SOGGA run on Bi2Mn2Sr [I4/mmm, tetragonal], P = 0.5 GPa finished: net magnetic moment μ = 0.00 Bohr magnetons per atom
PBEsol run on TaTlRb2Se4 [I-42m, tetragonal] finished: volume = 33.0 Å³/atom
r2SCAN+D3(BJ) run on Sn2TiTe6 [P-31m, trigonal] finished: crystal density = 6.307 g/cm^3, mean nearest-neighbour (NN) spacing = 2.827 angstrom, lattice parameter a = 7.158 angstrom, unit-cell edge length c = 6.235 angstrom, ⟨dNN⟩ (Te site, 3-fold coordination) = 2.906 angstrom
r2SCAN run on Ni3Co [R-3m, rhombohedral], ε_biax = +2.4% in the (0001) plane (remark: without LO-TO splitting) finished: highest Γ-point phonon frequency = 298 cm-1
r2SCAN run on VGeO4 [I-4, tetragonal] finished: largest local magnetic moment (spin contribution) = 0.798 μB
r2SCAN+D3(BJ) run on SrBa2H3O3Br3 [R3, rhombohedral], +1% uniaxial deformation along [11-20] finished: relative permittivity εr (electronic contribution, averaged over directions) = 3.026, long-wavelength refractive index n∞ averaged over polarisation directions = 1.740
PET-MAD-S 1.6 (machine-learned potential) run on Ag2SrSi2 [I4/mmm, tetragonal] finished: formation energy per atom = -0.31 eV atom⁻¹
rSCAN run on AuB [P4/nmm, tetragonal] finished: volume = 12.5 Å³/atom
WC run on CaLi2Na2P2 [R-3m, rhombohedral] finished: lowest zone-center optical phonon frequency (negative if imaginary) = 129.3 cm-1
WC run on ordered AlP0.8As0.2 [I-4m2, tetragonal] finished: theoretical minimum direct band gap = 1.496 eV
PBEsol run on MoPt5 [Cmmm] finished: lowest zone-center optical phonon frequency (negative if imaginary) = 95.72 cm-1
HSE12 run on Cu3Ir4 [R3, rhombohedral] finished: lowest zone-center optical phonon frequency (negative if imaginary) = 104.9 cm-1